Relaxed structures from a DFT study of these cases:
- In on Si's site with added H near the interface of Si4O5N2 on Si(001)
- In on Si's site near the interface of Si4O5N2 on Si(001)

They can include metastable forms and reference structures, such as a clean host or a free molecule. Learned potentials proposed many of the starting structures, and made any amorphous part.

A periodic cell (H7InN22O54Si153, charge -2), relaxed in HSE06:
237
Lattice="11.5491 0 0 0 11.5491 0 -0.5436 -0.5228 28.8671" pbc="T T T"
O 10.905 7.279 0.158
O 0.384 11.345 0.306
O 3.292 11.308 0.319
Si 10.293 11.411 0.514
Si 9.293 3.826 0.574
O 5.136 6.025 0.597
Si 4.931 11.243 0.622
Si 2.192 3.559 0.655
Si 4.564 7.535 0.664
Si 5.179 3.285 0.827
Si 9.465 7.443 1
Si 2.267 7.584 1.032
Si 1.838 11.345 1.12
Si 9.559 1.78 1.822
O 5.553 8.074 1.836
Si 5.458 5.236 2.04
Si 1.792 5.519 2.028
Si 9.549 9.573 1.969
Si 5.473 1.451 2.124
Si 1.839 1.821 2.225
Si 9.37 5.509 2.223
Si 5.526 9.662 2.29
Si 1.811 9.423 2.387
Si 7.571 1.713 3.255
Si 11.358 1.851 3.407
Si 7.379 5.601 3.41
Si 11.399 5.554 3.42
Si 7.609 9.649 3.391
Si 3.642 5.557 3.51
Si 11.333 9.451 3.521
Si 3.693 1.717 3.629
Si 3.684 9.563 3.743
Si 7.481 3.643 4.718
Si 7.49 7.604 4.701
Si 7.576 -0.067 4.817
Si 11.382 3.697 4.844
Si 11.352 7.489 4.81
Si 11.361 11.446 4.785
Si 3.695 3.679 4.91
Si 3.693 7.509 4.876
Si 3.638 11.445 5.056
Si 9.411 3.696 6.12
Si 9.401 7.524 6.125
Si 9.471 -0.104 6.188
Si 1.744 3.679 6.23
Si 5.636 3.67 6.211
Si 1.73 7.529 6.187
Si 5.636 7.552 6.186
Si 5.654 11.425 6.225
Si 1.663 11.432 6.259
Si 9.45 1.814 7.542
Si 9.417 5.605 7.503
Si 1.706 9.469 7.536
Si 9.439 9.471 7.491
Si 1.72 1.784 7.612
Si 5.62 1.771 7.593
Si 1.744 5.621 7.574
Si 5.642 5.62 7.551
Si 5.613 9.479 7.553
Si 3.674 1.755 8.926
Si 7.545 1.78 8.923
Si 11.346 1.796 8.94
Si 3.693 5.642 8.922
Si 7.547 5.612 8.918
Si 11.337 5.622 8.894
Si 3.645 9.495 8.876
Si 7.543 9.484 8.896
Si 11.343 9.478 8.889
Si -0.186 7.566 10.242
Si 7.535 7.554 10.239
Si 3.654 -0.166 10.289
Si 7.539 -0.142 10.275
Si 11.354 -0.148 10.272
Si -0.182 3.708 10.288
Si 3.681 3.685 10.265
Si 7.516 3.688 10.282
Si 3.655 7.601 10.27
Si 1.72 -0.174 11.647
Si 5.606 -0.159 11.609
Si 9.437 3.639 11.625
Si 1.764 3.689 11.637
Si 5.59 3.703 11.645
Si 1.71 7.583 11.641
Si 9.453 7.589 11.601
Si 5.616 7.668 11.579
Si 9.451 -0.17 11.664
Si 9.477 5.614 12.849
Si 5.515 5.727 12.861
Si 5.564 1.74 12.986
Si 1.734 1.756 13.012
Si 1.77 5.625 12.974
Si 1.747 9.484 13.029
Si 5.684 9.539 13.021
Si 9.446 1.738 13.051
Si 9.43 9.468 13.051
Si 7.505 5.764 14.047
Si -0.208 5.462 14.254
Si -0.185 9.417 14.336
Si -0.168 1.715 14.433
Si 7.473 1.71 14.366
Si 3.659 1.917 14.36
Si 3.689 5.765 14.366
Si 7.555 9.605 14.464
In 3.74 9.755 14.681
Si 7.329 3.837 15.29
Si -0.106 7.387 15.541
Si 7.503 7.54 15.589
Si 3.597 3.858 15.72
Si -0.216 -0.245 15.773
Si -0.265 3.618 15.82
Si 7.583 -0.045 16.022
Si 3.729 7.498 15.983
Si 3.612 0.539 16.216
Si 9.069 3.856 16.755
Si 5.62 4.414 16.792
Si 9.481 7.08 16.754
Si 1.687 4.367 17.044
Si 1.69 6.828 16.965
Si 5.764 6.752 16.961
Si 1.704 11.091 17.05
H 3.419 1.847 17.134
H 1.954 9.622 17.057
Si 5.576 -0.001 17.338
Si 9.652 -0.047 17.442
N 9.299 5.427 17.415
O 8.324 2.785 17.829
O 5.342 10.117 18.19
O 6.019 3.909 18.346
O 1.347 7.675 18.345
N 9.749 7.635 18.404
O 9.463 10.231 18.444
O 10.216 1.096 18.523
N 5.768 1.291 18.548
O 1.93 3.693 18.536
O 6.302 6.936 18.518
Si 6.928 2.603 18.657
Si 9.703 6.016 18.942
Si 1.821 -0.079 19.348
Si 9.377 8.939 19.404
O 11.124 5.462 19.489
Si 4.412 9.939 19.526
N 3.547 -0.103 19.608
O 3.416 8.652 19.57
Si 1.817 8.329 19.731
Si 4.543 1.312 19.789
N 1.036 1.471 19.922
Si 7.147 7.064 19.881
Si 10.862 1.296 20.009
Si 1.911 3.021 20.003
N 7.793 8.674 20.011
N 8.495 5.933 20.135
N 1.208 9.946 20.112
O 7.415 2.378 20.185
N 3.47 2.517 20.566
O 7.543 -0.294 20.845
Si 0.452 5.691 20.833
O 1.376 7.082 20.777
O 10.357 9.018 20.753
O 5.4 9.712 20.793
O 10.62 -0.03 20.893
O 10.146 2.456 20.903
H 6.165 6.849 20.949
O 1.316 4.274 20.971
Si 6.998 9.747 21.058
Si -0.105 10.167 21.181
Si 7.027 1.198 21.253
N 5.348 1.163 21.369
Si 9.018 5.633 21.73
N 10.747 5.859 22.046
H 2.873 0.524 22.09
Si 3.854 1.613 22.062
O 8.647 4.141 22.228
Si 9.246 2.645 22.257
O 7.981 1.644 22.487
O 8.092 6.66 22.585
O 7.287 9.245 22.592
O 0.493 10.365 22.696
Si 7.212 7.797 23.304
O 5.625 7.406 23.372
O 3.918 2.046 23.643
O 10.165 2.418 23.565
H 1.294 4.781 23.713
Si 10.948 6.154 23.724
O 10.785 7.736 24.089
Si 0.99 10.882 24.166
H 7.074 4.375 24.343
N 0.846 5.452 24.32
O 3.218 8.069 24.346
O 2.495 -0.068 24.372
O 9.643 5.53 24.477
O 0.045 0.541 24.66
Si 4.7 7.499 24.692
Si 3.568 1.039 24.904
Si 10.472 1.655 24.946
N 7.812 7.745 24.915
N 0.873 9.473 25.132
N 7.106 4.948 25.173
Si 8.374 6.091 25.312
O 4.896 0.261 25.413
O 4.603 6.019 25.383
Si 10.9 8.745 25.354
Si 2.187 8.485 25.547
O 9.777 9.898 25.461
O 9.199 0.906 25.612
N 5.363 8.613 25.823
O 10.979 2.771 25.988
Si 1.337 5.537 25.967
Si 7.043 8.826 26.03
N 7.258 10.548 26.028
O 3.036 1.95 26.132
Si 5.735 5.139 26.173
O 1.804 7.062 26.224
Si 8.887 11.006 26.258
O 2.469 4.462 26.391
Si 5.908 -0.09 26.648
O 10.889 7.905 26.729
O 2.949 9.362 26.655
N 5.093 3.671 26.797
N 8.864 6.166 26.936
Si 3.399 3.284 27.012
N -0.008 5.245 27.006
Si 4.442 9.091 27.177
O 6.455 1.29 27.296
Si -0.41 3.607 27.352
O 6.298 6.023 27.423
Si 10.452 6.504 27.424
O 7.438 8.377 27.545
O 9.208 11.005 27.85
Si 6.063 2.743 27.933
Si 7.625 6.797 27.945
N 5.082 10.53 27.877
O 0.711 2.836 28.207
O 4.362 7.885 28.227
O 9.876 3.59 28.322
O 7.425 3.41 28.483
H 1.208 7.294 28.541
N 3.181 2.989 28.723
